Simulation summary

Se at the site of a nitrogen dangling bond with three Ga neighbours, near the interface of SiO2 grown on the polar faces of Al0.25Ga0.75N, distance from interface 2 1.1 Å, within Al0.25Ga0.75N, (000-1) N-face in contact with SiO2 | r2SCAN (remark: one site in one model; shallow levels aren't counted; the defect moves or rebonds away from this site) | stable charge with the Fermi level at the VBM of Al0.25Ga0.75N: 2 e | stable charge with the Fermi level at the CBM of Al0.25Ga0.75N: 0.00 e